| Crystal | Space group | Case | Method | Remark | Defect formation energy [eV] |
|---|---|---|---|---|---|
| orthorhombic AlGa2In3As6 | Pmm2 | neutral Al_{Ga} defect, pure-element reservoirs, 24-atom supercell | DFT (LDA) | doubtful: it includes the strain energy of another functional's geometry | -0.3 |
| KAgCl3 | C2/c | neutral Ag vacancy, 30-atom cell, from the pure elements | PET-OMat-S (machine-learned potential) | doubtful: it relaxed to a cell whose proportions differ from the given one's by over 8% | 2.2 |
| trigonal Ta3HfC2As2 | P3m1 | neutral V_{C} defect (next to 3 Hf and 3 Ta), pure-element reservoirs, 32-atom supercell | hybrid DFT (HSE06) | doubtful: it includes the strain energy of another functional's geometry | 2.9 |
| tetragonal Pd4Hf3Mg | P4/mmm | neutral V_{Hf} defect (site 3 of 3), pure-element reservoirs, 32-atom supercell | DFT (r2SCAN) | - | 1.3 |
| In4P3Sb | P1 | neutral P vacancy (site 1 of 3), 32-atom cell, from the pure elements | PET-OMat-S (machine-learned potential) | - | 2.1 |
| trigonal Zn2CdS2Te | P3m1 | neutral V_{Te} defect, pure-element reservoirs, 24-atom supercell | hybrid DFT (HSE06) | doubtful: it includes the strain energy of another functional's geometry | 3.1 |
| tetragonal Ga9Hf2Sc | P4/mmm | neutral Sc_{i} defect, pure-element reservoirs, 48-atom supercell | DFT (r2SCAN) | - | 1.0 |
| hexagonal SnAg3 | P6_3/mmc | neutral N_{i} defect, 24-site supercell, μ_Sn at the Sn-rich limit | DFT-PBEsol | - | 2.8 |